Calculated properties

At the HSE06 on r2SCAN geometries level, an O atom (neighbours Ga at 1.92 Å (which has 5 O), Zn at 1.94 Å (5 O), In at 2.28 Å (5 O), In at 2.29 Å (5 O); 2.97 Å from the defect) at an O vacancy (charge +1; the missing O was bonded to 3 In; nearest metals In at 2.0 Å, In at 2.2 Å, In at 2.8 Å, Ga at 3.3 Å and Ga at 3.9 Å) in amorphous multicomponent oxide with In, Ga and Zn cations in a mole ratio of 1:2:1 (remark: a learned potential made the glass; this form is never the stable one in HSE06) shows a net s spin on the atom (in its PAW sphere) of 0.011 electrons and a net p spin on the atom (in its PAW sphere) of 0.079 electrons.
According to transition-state theory on rev-vdW-DF2//r2SCAN+rVV10, bis(cyclopentadienyl)cobalt adsorbed on a full inhibitor layer of bis(dimethylamino)dimethylsilane (bound by SiMe2(NMe2)2 + H* → SiC4H12N* + C2H7N; 2.1 per nm²), less one molecule per cell, on a-SiO2 with a surface OH coverage of 4.1 per nm² (at a gas pressure of 10 Pa, in a 1.45 nm² simulation cell) (remark: not checked against measurements; one patch of a glass that a learned potential made; the reference layer relaxed to a lower form; the slab has a lower form; with estimated vibrations) has a log10 of the equilibrium fractional coverage by the intact molecule, ignoring reactions (250 °C) of -7.1.
According to harmonic transition-state theory on RPBE//rev-vdW-DF2, the reaction CCCCC* → CCCC* + C* on Rh(111) has a log10 of the forward rate constant in s⁻¹ (200 °C) of 0.7, a log10 of the forward rate constant in s⁻¹ (300 °C) of 2.8, a log10 of the forward rate constant in s⁻¹ (400 °C) of 4.3 and a log10 of the backward rate constant in s⁻¹ (300 °C, per site at unit coverages) of 1.3.
At the r2SCAN meta-GGA level, a free-standing 0.76 nm diameter [100] nanowire of TiSi [Pnma] (20 atoms per repeat, as Ti10Si10) (remark: not checked against measurements; magnetic here, unlike the bulk, perhaps spuriously) shows an excess energy over the bulk crystal (0 K) of 1.095 eV/atom and an excess energy per nominal surface area (0 K) of 2.26 J/m².
At the r2SCAN ΔSCF on r2SCAN+rVV10 geometries level, a Sn atom (bonded to 4 N, and to N of the surface) of intact adsorbed Sn(NMe2)4 on a-Si3N4 with 4.3 NH2/nm² and 4.3 NH/nm² (adsorption density 0.86 nm⁻²) (remark: not checked against measurements; one small patch, and a learned potential made the glass; the surface is metastable, as it has a lower form; partly dissociated, with a bond stretched by over 18%; a bond of the surface opens; less sure, as electrons probably drifted into a level that the hole pulls down) shows a core-level Sn 3d5/2 binding-energy shift (relative to Sn bonded to 4 N in gaseous Sn(NMe2)4) of -0.50 eV and a final-state (screening) part of the Sn 3d5/2 shift (relative to Sn bonded to 4 N in gaseous Sn(NMe2)4) of -1.02 eV.
According to optB88-vdW//rev-vdW-DF2, the CH3C(C)CH2 adsorbate on the Al/Co-terminated CoAl(110) facet (remark: the same calculation in rev-vdW-DF2 missed its lab check) has a formation energy (against CH4(g) and H2(g)) of 3.48 eV.
According to r2SCAN+rVV10, CO on Se's site in free-standing monolayer 2H-MoSe2 (remark: such values missed their lab check) has a transition level above valence band (-1/-2) of 2.10 eV, a transition level below conduction band (-1/-2) of -0.53 eV and a transition level relative to the vacuum level (-1/-2) of -3.48 eV.
According to r2SCAN meta-GGA, an In atom (with a share of the trapped electrons; neighbours O at 2.15, 2.18 and 2.19 Å; nearest metal Ga at 2.77 Å; 1.6 Å from the defect) at an O vacancy (charge 0; the missing O was bonded to 1 In and 1 Ga; nearest metals In at 1.6 Å, Ga at 1.6 Å, In at 3.2 Å, Zn at 3.6 Å and Ga at 3.8 Å) in a-InGaZnO4 at a low density of 4.75 g/cm³ (remark: such values missed their lab check, which had only other elements; a learned potential made the glass) has a quadrupole coupling C_Q of ¹¹⁵In of -313 MHz and a field-gradient asymmetry η of 0.67.